First-principles data

vacancy-compensated Ba-doped Pca2₁ Hf0.5Zr0.5O2, Ba on 6.25% of cation sites and vacancies on 3.12% of O sites, zero stress, single Hf15Zr15Ba2O62 SQS, homogeneous polarization switching via Pbcm, O ions crossing the cation planes / r²SCAN (remark: the same calculation in r2SCAN+rVV10 missed its lab check; real films switch at far lower fields) / intrinsic coercive field from the maximum slope of the switching path, forward: 16.6 MV/cm / intrinsic coercive field for backward switching, from the steepest slope of the energy path: 17.1 MV/cm
gas-phase dissociative ionization e⁻ + BCl(OiPr) → BCl⁺ + OiPr + 2 e⁻ / CCSD(T)//ωB97X-D3(BJ) (remark: not checked against measurements) / 0 K thermochemical limit for the reaction: 14.12 eV
surface reaction CH2CHCHCH2(ads) + O(ads) → CH2CHCHCH(ads) + OH(ads) on Ru(10-11) / optB88-vdW//rev-vdW-DF2 (remark: the same calculation in rev-vdW-DF2 missed its lab check) / activation barrier with respect to the separately adsorbed reactants: 1.32 eV
CH3CH2CH2C adsorbed on the Co/Si termination of CoSi(100) / rev-vdW-DF2 (remark: this method missed its lab check) / E_form using CH4 gas and H2 gas as references: 2.77 eV
Cu (111), bare, reaction C4H4N* + H2 → pyrrole + H* at a full inhibitor layer of pyrrole (bound by pyrrole → C4H4N* + ½ H2; 4.0 per nm²), at a gas pressure of 10 Pa, in a 1.48 nm² simulation cell / transition-state theory on rev-vdW-DF2//r²SCAN+rVV10 (remark: r2SCAN+rVV10 missed its lab check on layers' densities and losses) / Arrhenius E_a of the reaction from the adsorbed state at 250 °C: 0.82 eV / base-10 logarithm of the unimolecular rate constant from the adsorbed state in s⁻¹ at 250 °C: 1.8 / log10 of the reverse rate constant in s⁻¹ at 250 °C: 0.6 / Arrhenius activation energy for product desorption into the gas phase at 250 °C: 0.72 eV / common logarithm of k_des in s⁻¹ for the volatile product at 250 °C: 10.2 / base-10 logarithm of the reactive sticking coefficient, 250 °C: -10.4
splitting of chemisorbed SiH2CH2CHCH2 into adsorbed SiHCH2CHCH2 and a hydrogen adatom on Si-terminated CoSi2(111) / r²SCAN+rVV10//rev-vdW-DF2 (remark: the same calculation in rev-vdW-DF2 missed its lab check) / barrier height from the adsorbed reactant to the transition state: 0.31 eV
hydroxylated monoclinic ZrO2(-111), with 4.5 bridging OH per nm², reaction HfCp2Me2 → Hf(C5H5)2Me* + Me* (HfCp2Me2 = bis(cyclopentadienyl)dimethylhafnium), 1.33 nm² cell / HSE06-D3(BJ)//r²SCAN+rVV10 (remark: r2SCAN+rVV10 missed its lab check on barriers; a lower path may exist; includes a rearrangement of the surface) / reaction barrier from the adsorbed state: 0.60 eV
a shorted capacitor of tetragonal (P4mm) KNbO3 (001) between SrO-ended SrVO3(001) electrodes, 17 cation planes thick, ending in NbO2, cubic perovskite SrVO3 strained to fit the film, abrupt single-domain model / spin-polarized r²SCAN+rVV10 on geometries relaxed without spin (remark: the same calculation in r2SCAN+rVV10 missed its lab check; sensitive to the k-mesh; carriers spilled into the film in r2SCAN+rVV10, so barriers and fields reflect a pinned band edge, not the interface; includes any change in the interface's bonding) / n-type Schottky barrier for P away from the electrode relative to P toward it: 0.12 eV
amorphous ZrO2 on amorphous Al2O3, O atom (bonded to 2 Al at 1.79 to 1.86 Å and 1 Zr at 2.06 Å; 2.9 Å from the defect's centre; 1.0 Å into the amorphous Al2O3 from the interface) at interstitial H (charge +1; at the interface) in a stack / r²SCAN ΔSCF on HSE06 geometries (remark: atoms' shifts narrowly missed their lab check; one small model of the interface; includes this model's interface dipole) / oxygen 1s binding energy minus its average over the interior of the amorphous ZrO2 lacking the defect: 1.09 eV
Ru(EtCp)2 adsorbed on a free sheet of graphene, molecular adsorption, coverage 0.77 nm⁻² / r²SCAN+rVV10 / distortion energy of the surface on adsorption: 0.01 eV / adsorbate strain energy (distortion/interaction analysis): 0.02 eV / interaction energy of the deformed adsorbate and surface: -0.67 eV / nonlocal correlation contribution to the adsorption energy (dispersion): -0.50 eV
WOF2(a) → WF2(a) + O(a) on the Si-terminated (112) face of the tetragonal polymorph of WSi2 / RPBE//rev-vdW-DF2 (remark: this method puts whole depositions too far uphill; the surface itself rearranges) / ΔE_rxn (species adsorbed separately): -0.34 eV
niobium disilicide in P6_222, off-center P on the Nb site / r²SCAN + defect scattering theory (remark: not checked against measurements) / Δρ_0,avg/c in the dilute limit: 65.8 μΩ cm per at.% / a-axis residual resistivity per atomic percent in the dilute limit: 84.2 μΩ cm per at.% / Δρ_0,c per at.% in the dilute limit: 28.9 μΩ cm per at.%
free-standing α-Al2O3 in the corundum structure (R-3c, (11-20) slab, thickness = 6 cation layers), indexing cell 4.8 Å × 4.8 Å × 13.0 Å, NH3 uptake of 1 per 36 Å² per side / one-shot HSE06 on r²SCAN+rVV10 orbitals and geometries (remark: not checked against measurements) / specific surface energy (mean of both faces, relative to the crystal and free NH3 at 0 K): 1.32 J m-2 / total energy referenced to the bulk alpha phase (corundum structure, R-3c) and isolated NH3 molecules (T = 0 K): 244.7 meV per cation / integral adsorption energy per NH3, starting from the uncovered film (negative for exothermic uptake): -1.781 eV
amorphous Ga-Zn oxide (Ga:Zn = 1:5), O atom (of a hydroxyl; neighbours Zn at 1.94 Å (which has 4 O), Zn at 2.05 Å (4 O), Zn at 2.07 Å (4 O); H at 1.003 Å; 1.0 Å from the defect) at interstitial H (charge +1; as a hydroxyl; nearest metals Zn at 2.4 Å, Zn at 2.4 Å, Zn at 2.6 Å, Zn at 2.8 Å and Zn at 2.8 Å) / r²SCAN (remark: not checked against measurements; a learned potential made the glass; includes a lasting rearrangement of the glass; without the cell's charged background, about 0.2 eV higher per unit of positive charge; with the core hole its sign may differ) / initial-state O 1s core-level shift (CLS) from the mean O binding energy in the defect-free film: 1.07 eV / initial-state oxygen 1s core-electron binding energy minus that of the same atom without the defect: 1.10 eV
transition state for diffusion of O into the Si-terminated C54-TiSi2(111) surface, axes a < b < c, the most weakly bound atom of an adsorbed layer of 10.3 O atoms/nm² (7 per cell), with the others left on the surface, between its most stable site on the surface and that up to 2.15 Å deep / rev-vdW-DF2 (remark: the clean surface is partly reconstructed) / max. host atom displacement (combined effect of all O in the cell): 1.67 Å / host-lattice strain energy per cell due to all O atoms: 5.43 eV
bcc Mo symmetric tilt Σ9 (114)/[1-10] GB with In solute, substitutional at a Mo site 2.1 Å from the GB plane, one solute per 0.84 nm² / r²SCAN (remark: this method missed its lab check) / segregation energy from substitutional solution in bulk molybdenum (negative when the solute is bound): -0.44 eV
Si(100)-(2×1):H with one H on each dimer atom, etch step (*O)(*Si)(*SiH)SiH + H2O2(g) → (*O)(*SiH)SiH(OH) + *Si(OH) (H2O2 breaking the Si-Si back bond; O inserted in one of its back bonds), periodic surface cell, 1.18 nm² in area / rev-vdW-DF2//r²SCAN+rVV10 (remark: not checked against measurements) / reaction energy from the separated reactants to the product: -4.72 eV
amorphous SiO2 with 1.4 free OH per nm², one impact of a neutral 25 eV Ar atom, incident along the normal, on a line that passes 1.52 Å from O 3.6 Å below the top and 1.12 Å from O 6.3 Å below the top, slab at 0 K, at the moment of the greatest force on the projectile / RPBE on r²SCAN geometries (remark: not checked against measurements; one trajectory, not a mean; a learned potential made the glass) / potential energy V (zero for the slab at rest with the projectile far away): 15.78 eV
amorphous 1:1:2 indium-gallium-zinc oxide, O atom (bonded to 1 Ga and 3 Zn; to 1 Ga and 2 Zn without the defect; 2.42 Å from the defect) at interstitial H (charge -1; as H on metal; nearest metals Zn at 1.7 Å, Zn at 1.8 Å, Ga at 2.2 Å, Zn at 2.9 Å and Zn at 3.1 Å) / HSE06 on r²SCAN geometries (remark: such values missed their lab check; a learned potential made the glass; usually not the lowest form at this charge; includes a lasting rearrangement of the glass) / ¹⁷O quadrupolar coupling constant C_Q: 2.23 MHz
TiN in Fm-3m, dissolved Fe, rich limits set by the pure elements or spontaneous vacancies, ignoring other compounds / PBEsol on r²SCAN geometries (remark: not checked against measurements) / activation energy for interstitial diffusion at equilibrium under Ti-rich conditions, referenced to the most stable site: 4.16 eV / activation energy for interstitial diffusion at equilibrium under N-rich conditions, referenced to the most stable site: 6.70 eV
amorphous-phase Ga2O3, O atom (bonded to 4 Ga; 2.96 Å from the defect) at an O vacancy holding one H (charge -1; as H on metal; the missing O was bonded to 3 Ga; nearest metals Ga at 1.6 Å, Ga at 1.6 Å, Ga at 2.1 Å, Ga at 3.3 Å and Ga at 3.4 Å) / LAK on r²SCAN geometries (remark: such values missed their lab check; a learned potential made the glass; metals trap two of the electrons, and in HSE06 such forms are almost never as stable as charge +1) / ¹⁷O quadrupolar coupling constant C_Q: 1.20 MHz
organosilica glass (SiCOH) with Si:CH3 = 3:1 (model composition Si30C10O55H30), one H2O molecule, lowest-energy interstitial site of one cell, centre 2.47 Å from the nearest pristine host atom, shortest contact with the host H···O 1.90 Å / r²SCAN+rVV10 (remark: not checked against measurements; the glass is a bond-switching model) / binding energy of the dissolved species in the host (free gas as zero, negative if bound): -0.51 eV / ZPE term in the dissolution energy: 0.09 eV
Sn5Rh3Y2 in Cmc2_1, r²SCAN geometry, a < c < b setting / r²SCAN + Boltzmann transport with a constant mean free path (remark: this method missed its lab check; so anisotropic that a polycrystal's value can lie far from the mean) / apparent carrier conc. n_Hall at 295 K (from magnitude of avg. R_H): 0.997 ×10²² cm⁻³ / Hall mobility per nm of mean free path at 295 K: 2.74 cm²/Vs
the sublimation Zr2(NMe2)6I2(s) → Zr2(NMe2)6I2(g), molecular crystal, space group P-1, 2 formula units per primitive cell / r²SCAN-D4//rev-vdW-DF2 (remark: the same calculation in rev-vdW-DF2 missed its lab check on differences between like compounds) / static sublimation energy without vibrational contributions: 140.9 kJ/mol / estimated sublimation enthalpy ΔH_sub at 298 K (static ΔE_sub − 2RT): 136.0 kJ/mol / D4 dispersion contribution to the static sublimation energy: 83.1 kJ/mol